Computed values

Within r²SCAN, carbon at the aluminum position adjacent to chlorine at the oxygen position in α-alumina (charge +2, C1 symmetry) is found to have a mean C–O distance (defect C to 3 O neighbours) of 1.293 Å and a total spin moment m_spin of 0 μB.